optB86b-vdW run on Sn₄CoNi in I422 finished: density of states within about 0.2 eV of the Fermi energy = 0.491 states/eV per atom